Computed values

* α-cristobalite SiO2(101) with 4.9 single silanols per nm², band of the symmetric N-C stretch of CH3 bonded to N (mixed with the torsion of OH bonded to Si; Si-O stretch of OH bonded to Si; the lower in wavenumber of 2 such; one mode per cell) at the reacting site after the step O-H* + SiMe2(NMe2)2 → O-SiMe(NMe2)2* + CH4, 1.6 nm² cell: rev-vdW-DF2 (remark: the product may have lower forms) mean length of the stretching bonds 1.473 Å